wurtzite GaN (P63mc), O on N's site next to a vacancy of N, net spin 1 μB at charge +1 and 0 μB at charge 0 by r²SCAN + one-dimensional multiphonon theory with HSE06 coupling (remark: other routes probably dominate; such values missed their lab check badly, and real capture can be far faster) → direct nonradiative multiphonon hole capture cross section at T = 300 K, initial charge state 0 3.4e-21 cm²